DFT results

B1 titanium(II) oxide (111)
functional: PBEsol
remark: perhaps lowered by a distortion
γ_surf: 1.07 J/m²